Calculated properties

diamond cubic Si [Fd-3m], interstitial vanadium (V, which isn't a vacancy), charge +2, spin 3/2, about Td symmetry, nucleus: Si with 4 Si at 2.34 to 2.42 Å and 1 V at 2.48 Å, 2.48 Å from the atom with the most spin, mean of 4 alike; PBEsol on HSE06 geometries; net spin within the atom's Voronoi cell 0.048 electrons
monoclinic HfO2 [P21/c], Si on Hf's site next to interstitial O, charge -1, spin 1/2, about C1 symmetry, nucleus: Hf with 8 O at 2.06 to 2.37 Å, 2.16 Å from the atom with the most spin; DD-PBE0 on HSE06 geometries (remark: this charge is never the stable one); net spin within the atom's Voronoi cell -0.009 electrons
4H-silicon carbide, interstitial carbon, 4H polytype, charge +1, spin 1/2, about C1 symmetry, nucleus: Si with 4 C at 1.83 to 1.87 Å, 1.83 Å from the atom with the most spin; DFT-HSE06; net spin within the atom's Voronoi cell 0.018 electrons; PAW-sphere s spin population of the atom 0.002 electrons; site-projected net spin of p character (PAW sphere) 0.002 electrons; d contribution to the site's PAW-sphere spin magnetisation 0.009 electrons
α-quartz silicon dioxide, zirconium-oxygen pair (Zr_Si–O_i), charge +2, spin 1, about C1 symmetry, nucleus: Zr with 5 O at 1.89 to 2.36 Å, part of the defect, 3.45 Å from the atom with the most spin; r2SCAN on HSE06 geometries; net spin within the atom's Voronoi cell -0.001 electrons